AuAs2F12 in P-1 was studied in r2SCAN+D4, where its density of states N(E) averaged over approximately EF ± 0.4 eV equals 0.180 states/eV per atom.